At the rMS-RPBEl level, a (0001)-oriented surface of Mo3BaTe3 (P63/m) (11.4-Å-thick slab) shows a density of states within about 0.2 eV of the Fermi level of 0.495 states/eV per atom.
According to hybrid DFT (HSE06), Sb at the Te position (SbTe) in Pb6S5Te (P2/m) (1 out of 4) (remark: doubtful: it includes the strain energy of another functional's geometry) has a substitution energy of 1.52 eV.
At the rSCAN level, Si5GeC2Sn2 (Cm) (remark: doubtful: it includes the strain energy of another functional's geometry) shows a formation energy of 0.24 eV/atom.
According to PET-OMat-S+D3(BJ) (machine-learned potential), Rh at the Ga position (RhGa) (site 2 of 2) in hexagonal gallium(III) sulfide (1 out of 12) has a substitution energy of 1.62 eV.
At the PET-OMAD-S (machine-learned potential) level, a neutral Cu vacancy defect (VCu) (site 2 of 2) in Al2Cu2PtRhTi2 (P-4m2) (32-atom host supercell, chemical potentials taken from the elemental phases) shows a formation energy of 0.40 eV.
At the DFT (PBEsol) level, InGa2Al2N5 (I4mm) shows an elastic constant C13 of 157.5 GPa, an elastic constant C33 of 271.9 GPa, an elastic constant C44 of 188.1 GPa, a Poisson's ratio (Hill average) of 0.236, a longitudinal speed of sound in a polycrystal of 7.825 km/s and a transverse speed of sound in a polycrystal of 4.600 km/s.
At the HSEsol level, stannite-type CdCu2GeTe4 (remark: doubtful) shows a theoretical widest gap near the Fermi level of 0.725 eV.
At the DFT (PBEsol) level, Ba2CaSnTe4 (P2/m) shows an electron effective mass of 0.39 m_e.
At the SevenNet-0 (machine-learned potential) level, Ti at the Sc position (TiSc) in NiRhScY (F-43m) (1 out of 8) shows a substitution energy of 0.44 eV.
According to hybrid DFT (HSE06), AgPt3Ca4 (R-3m) has a density of states within about 0.2 eV of the Fermi level of 0.206 states/eV per atom.
At the DFT (PBEsol) level, a neutral Ni vacancy defect (VNi) in Ni2Co5Rh (Pmmn) (32-atom host supercell, chemical potentials taken from the elemental phases) shows a formation energy of 2.00 eV.
According to DFT (r2SCAN), Mo substituting for W (site 4 of 4) in NbW7 (P4/mmm) (1 in 28) has a lattice constant a of 4.500 Å, a lattice constant c of 6.365 Å, a mean distance from the doped site to its 8 nearest neighbours of 2.753 Å and a change in volume per atom of -0.045 %.